Simulation summary

ordered Hf0.5Ti0.5Ni4 [P4/m]; optB88-vdW; formation energy -0.33 eV/atom